{"compound": "Na2ZrGe2O7", "space_group": "No. 15", "method": "r2SCAN meta-GGA", "atomic volume [Å³/atom]": 13}
{"compound": "VMo2B6", "space_group": "No. 166", "method": "r2SCAN meta-GGA", "enthalpy of formation [eV per atom]": -0.6}
{"compound": "Hf4CoBi2", "space_group": "No. 140", "method": "r2SCAN meta-GGA", "theoretical density [g/cm^3]": 12.64, "decomposition energy ΔEd (compound minus competing phases) [meV/atom]": -34, "cohesion energy [eV per atom]": 5.29, "density of states at the Fermi energy [per eV per atom]": 0.42}
{"compound": "Hf3CoRh2As3", "space_group": "No. 156", "method": "HSE06 hybrid DFT", "calculated min. direct gap [eV]": 1.31}
{"compound": "Tl4SnSe3", "space_group": "No. 140", "method": "HSE06+D3", "enthalpy of formation [eV per atom]": -0.4}
{"compound": "Sr2CuO2Br", "space_group": "R-3m", "method": "r²SCAN+rVV10", "calculated min. direct gap [eV]": 2.83}
{"compound": "Na2LiAuO2", "space_group": "No. 72", "method": "HSE06+D3", "atomic volume [Å³/atom]": 13}
{"compound": "AgZnF5", "space_group": "P-1", "method": "HSE06 hybrid DFT", "calculated min. direct gap [eV]": 2.42}